DFT results

B4As3P (Pmc21) by r2SCAN => volume per atom 13.1 Å^3/atom
CsHf₁₁Bi₃ (P3̄m1) by r2SCAN+rVV10 => volume per atom 26.5 Å^3/atom
Sc2Mo2AlC2Cl (P63/mmc) by PBEsol => volume per atom 13.8 Å^3/atom
Zn₂In₃Sn₂N₇ (P3) by r2SCAN+rVV10 => volume per atom 14.3 Å^3/atom